First-principles data

According to DFT-PBEsol, KLaGeF₆ in P3, trigonal has a compression modulus of 42 GPa.

According to PET-OMat-S (machine-learned potential), ordered Sn₁.₅Si₁.₅Pb in P3m1, trigonal has a compression modulus of 42 GPa.